Simulation summary

r2SCAN shifted to the HSE06 gap run on K2AlHF4 (P4/mmm) finished: ordinary-ray index of refraction at a wavelength of 589 nm = 1.39, refractive index at 589 nm for light polarized along c = 1.43